## cubic CrV (#221)
r2SCAN results
net magnetization: 0.33 T
spin polarization P at the Fermi energy: -66 %

## monoclinic Ga2Eu3As4 (#15)
r2SCAN+rVV10 results
net magnetization: 1.08 T
spin polarization P at the Fermi energy: 100 %

## orthorhombic ZnNiMn (#44)
r2SCAN results
net magnetization: 1.33 T
spin polarization P at the Fermi energy: -1 %

## Eu5Ge3 (I4/mcm)
r2SCAN results
net magnetization: 1.77 T
spin polarization P at the Fermi energy: 88 %

## monoclinic Cr3Se2S2 (#12)
r2SCAN results
net magnetization: 0.90 T
spin polarization P at the Fermi energy: 100 %

## CaY12Ni6 (Im-3)
r2SCAN results
net magnetization: 0.026 T
spin polarization P at the Fermi energy: 18 %

## monoclinic Sc3Mg4Si8O24 (#3)
r2SCAN results
net magnetization: 0.001 T
spin polarization P at the Fermi energy: 49 %

## orthorhombic Ag3Ni5 (#65)
r2SCAN results
net magnetization: 0.32 T
spin polarization P at the Fermi energy: -62 %

## orthorhombic PuLa3O4Cl4 (#25)
r2SCAN results
net magnetization: 0.25 T

## UCo6Ge6 (P6/mmm)
r2SCAN results
net magnetization: 0.19 T
spin polarization P at the Fermi energy: 19 %

## triclinic MnCd2CsI8 (#2)
r2SCAN+U+rVV10 results
net magnetization: 0.095 T

## triclinic YO2 (#2)
r2SCAN results
net magnetization: 0.096 T